HSE06 predicts that Re2SiO6 (P-31m) has a calculated Eg^dir of 1.05 eV and a calculated band gap including spin-orbit coupling of 0.70 eV.
r²SCAN predicts that In2La3NaSe8 (I-42d, tetragonal) has a calculated Eg^dir of 2.52 eV.
r²SCAN gives Li3Ag5Si4P8 (I-4c2) a calculated Eg^dir of 0.79 eV.
HSE06 gives NbKTe2 (P-6m2, hexagonal) a calculated Eg^dir of 1.08 eV.
r²SCANh predicts that MoBi2O6 (Pca2_1, orthorhombic) has a calculated Eg^dir of 3.21 eV, a calculated density of 8.10 g cm⁻³ and a formation energy with respect to competing phases of -18 meV per atom. In experiments on it, the density is 8.26 g/cm³ (γ, koechlinite, pycnometry).
HSE06 gives Nb3BiO9 (Pc, monoclinic) a calculated Eg^dir of 4.13 eV, a calculated band gap including spin-orbit coupling of 4.04 eV, a calculated density of 6.23 g cm⁻³ and a formation energy with respect to competing phases of 20 meV per atom.
HSE06 gives calcium peroxide (Cmce, orthorhombic) a calculated Eg^dir of 5.21 eV.
HSE06 predicts that Sn3ZrO8 (P2/m, monoclinic) has a calculated Eg^dir of 3.39 eV.
HSE06 gives CdBa2AsP (Cmc2_1, orthorhombic) a calculated Eg^dir of 1.15 eV.
HSE06 gives Ca2AsF3 (P222_1, orthorhombic) a calculated Eg^dir of 1.18 eV.
r²SCANh predicts that TiBeLa3S7 (P6_3, hexagonal) has a calculated Eg^dir of 1.21 eV, a calculated band gap including spin-orbit coupling of 1.20 eV, a calculated density of 4.30 g cm⁻³ and a formation energy with respect to competing phases of 20 meV per atom.
HSE06 predicts that SnMgAg2Te4 (I-42m, tetragonal) has a calculated Eg^dir of 0.82 eV.
HSEsol predicts that ZnCu2O2 (P4_12_12, tetragonal) has a calculated Eg^dir of 1.77 eV, a calculated density of 6.30 g cm⁻³ and a formation energy with respect to competing phases of 51 meV per atom.
HSE06 gives Zn2GeSiSb4 (I-4, tetragonal) a calculated Eg^dir of 0.85 eV, a calculated band gap including spin-orbit coupling of 0.54 eV, a calculated density of 5.31 g cm⁻³ and a formation energy with respect to competing phases of 35 meV per atom.
HSE06 gives ScCu2KB2S6 (P-3, trigonal) a calculated Eg^dir of 2.78 eV, a calculated density of 2.66 g cm⁻³ and a formation energy with respect to competing phases of 34 meV per atom.
HSE06 gives Sn2TeS (Pmn21) a calculated Eg^dir of 1.28 eV, a calculated density of 5.60 g cm⁻³ and a formation energy with respect to competing phases of 34 meV per atom.
HSE06 gives silver metasilicate (P2_1/c, monoclinic) a calculated Eg^dir of 1.98 eV.
HSE06 gives Te5S (C2, monoclinic) a calculated Eg^dir of 1.04 eV.
HSE06 gives ZnMgSb4 (Pc, monoclinic) a calculated Eg^dir of 1.50 eV.
HSE06 gives CaTm12H4O11F12 (P3m1) (remark: 4f levels left out) a calculated Eg^dir of 2.79 eV and a calculated band gap including spin-orbit coupling of 2.39 eV.
HSE06 gives chalcopyrite GaInP2 a calculated Eg^dir of 1.96 eV, a calculated density of 4.48 g cm⁻³ and a formation energy with respect to competing phases of 12 meV per atom. Measurements on Ga0.5In0.5P (alloy, F-43m) find a band gap of 1.9 eV (298 K, direct, random alloy (disordered Ga/In)).
HSE06 predicts that Cr11Rb8Cs2Te16 (P1, triclinic) has a calculated Eg^dir of 1.58 eV.
HSE06 gives Ba2Sn3O8 (C2/m) a calculated Eg^dir of 4.40 eV and a calculated band gap including spin-orbit coupling of 3.87 eV.
HSE06 predicts that MgIn2O4 (R3m) has a calculated Eg^dir of 2.99 eV.
HSE06 gives VCu3SeS3 (Cmc2_1, orthorhombic) a calculated Eg^dir of 2.06 eV and a calculated band gap including spin-orbit coupling of 1.89 eV.
r²SCAN predicts that y-yttrium disilicate has a calculated Eg^dir of 6.11 eV.
HSE06 predicts that CaSr5O6 (C2/m, monoclinic) has a calculated Eg^dir of 4.95 eV.
HSE06 predicts that WSnZnBaO6 (R3m, rhombohedral) has a calculated Eg^dir of 3.59 eV.
r²SCAN predicts that Zn7O6S (R3) has a calculated Eg^dir of 1.34 eV.
r²SCAN0 gives AlGeO3 (C2/m) a calculated Eg^dir of 7.51 eV, a calculated density of 4.72 g cm⁻³ and a formation energy with respect to competing phases of 25 meV per atom.
HSE06 predicts that 6H-gallium nitride has a calculated Eg^dir of 3.06 eV. When GaN (hexagonal, P63mc) is measured, the band gap is 3.45 eV.
HSE06 predicts that zinc hexafluorosilicate (R-3, rhombohedral) has a calculated Eg^dir of 8.78 eV.